First-principles data

ordered Ge0.75Si0.25 in P3m1, Si(Ge)^0 (site 3 of 9), Ge-rich limit, 36-atom supercell | DFT-r2SCAN | formation energy -0.10 eV
cubic In2O3, Ga(In) (site 2 of 2), 1 of 16 replaced | DFT-PBEsol | lattice constant a 10.12 Å | mean distance from the doped site to its 6 nearest neighbours 2.040 Å | change in volume per atom -1.599 %
3R-CaSi2 in R-3m, (11-20) surface, 5.7 Å film | DFT-PBEsol | density of states within about 0.2 eV of the Fermi level 0.421 states/eV per atom
ordered In0.75Ga0.25N in Pm, Cd(Ga), 1 of 4 replaced | PET-OMat-S (machine-learned potential) | substitution energy 2.25 eV
NbPt2 in Immm, (001) face, 4.2 Å slab | DFT-PBEsol | density of states within about 0.2 eV of the Fermi level 1.034 states/eV per atom
CrMoN2 in P-3m1 | DFT-PBEsol | lattice constant a 2.764 Å | lattice constant c 5.348 Å | density 8.260 g/cm³ | mean distance to the nearest neighbour 2.051 Å | mean distance from Mo to its 6 nearest neighbours 2.147 Å
ordered InTe0.5S0.5, 2D slab | DFT-PBEsol (remark: doubtful: the cell and its end members may not have kept one structure) | energy of mixing from InTe and InS as such sheets 11.63 meV/atom
ordered Hf0.5Zr0.5GeO4 in P422 | DFT-PBEsol | volume 10.2 Å³ per atom
GaAlO3 in R3c, (11-20) face, 4.9 Å slab | DFT-PBEsol | electron affinity 4.79 eV
MoAl12 in Im-3, (001) face, 11.3 Å slab | DFT-PBE | density of states within about 0.2 eV of the Fermi level 0.447 states/eV per atom
bcc Fe, (110) face, 5.9 Å slab | DFT-PBE | density of states within about 0.2 eV of the Fermi level 1.179 states/eV per atom | spin polarisation near the Fermi level -10.12 % | largest spin moment on one atom 2.518 μB
norsethite BaMgC2O6 in R-3m, (11-20) face, 5.0 Å slab | PBE0@PBE | calculated band gap 6.52 eV
alpha-CsCl in Pm-3m, (110) face, 5.6 Å slab | RPBE | electron affinity 0.92 eV
ordered In0.5Ga0.5AlO3 in Cm | DFT-PBEsol | volume 10.8 Å³ per atom
ordered In0.5Ga0.5As0.5Sb0.5 in P3m1 | DFT (LDA) | lattice constant a 4.245 Å | lattice constant c 7.076 Å | density 5.734 g/cm³ | mean distance to the nearest neighbour 2.581 Å | shortest distance between two atoms 2.547 Å
TiVMnCo in P4mm | DFT-PBEsol (remark: doubtful: it includes the strain energy of another functional's geometry) | formation energy -0.29 eV per atom
Mg2PdAg in P4/mmm, Pb(Ag), 1 of 8 replaced | DFT-PBEsol (remark: doubtful: it includes the strain energy of another functional's geometry) | substitution energy 0.52 eV
VO2(B) in C2/m | DFT-PBEsol | density of states within about 0.4 eV of the Fermi level 0.407 states/eV per atom | spin polarisation near the Fermi level 91.78 % | largest spin moment on one atom 1.163 μB
ZrPtGe in F-43m | DFT-PBEsol | formation energy -1.03 eV per atom
HfSiC2 in P63mc, (10-10) face, 14.6 Å slab | DFT-PBE | surface energy 1.37 J/m²
ordered PbS0.5Te0.5 in R-3m, (11-20) face, 4.4 Å slab | DFT-PBEsol | ionization energy 4.84 eV
diamond-cubic Ge in Fd-3m, (001) face, H-capped slab of thickness 8.6 Å | RPBE | ionization energy 4.77 eV
ZrTaB2 in R-3m, V(Ta)^0, 28-site supercell, all Δμ = 0 relative to the elemental phases | PET-OMat-S (machine-learned potential) | formation energy 7.50 eV
LiSi2N3 in Cmc21, (110) face, 9.2 Å slab | HSE06@PBE | calculated smallest direct gap 5.181 eV
NiFe in Pmmn, (100) surface, 6.3 Å film | DFT (LDA) | magnetic moment 1.66 μB per atom
ordered Zr0.5Ti0.5N in R-3m, V(N)^0, 28-site supercell | DFT (LDA) | density of states within about 0.4 eV of the Fermi level 0.384 states/eV per atom
Mo2CrN3 in P-6m2, N(i)^0, 24-site supercell | DFT-PBEsol (remark: doubtful) | largest shift of a host atom 0.345 Å
rock-salt SnTe in Fm-3m, (110) surface, 4.5 Å film | DFT-HSE06 | ionization energy 4.90 eV
C in R-3, (10-11) face, H-capped slab of thickness 3.9 Å | DFT-r2SCAN | surface energy relative to the bulk and H2 molecules -1.676 J/m²
In2Hf2O7 in C2/m, (010) surface, 13.5 Å film | DFT-PBEsol | mean distance to the nearest neighbour 1.982 Å | distance between the film's outermost nuclei 12.65 Å | shortest distance between two atoms 1.912 Å
HfGeZr2S8 in P-42m, V(S)^0 (3-fold site), 24-site supercell | HSE06@PBE | calculated widest gap near the Fermi level 1.756 eV | calculated gap between filled and empty levels 1.756 eV
gamma′-Cu3Al | DFT-PBE | formation energy -0.19 eV per atom; vs experiment: Cu3Al (phase not stated): formation enthalpy -16.8 kcal/mol (298 K)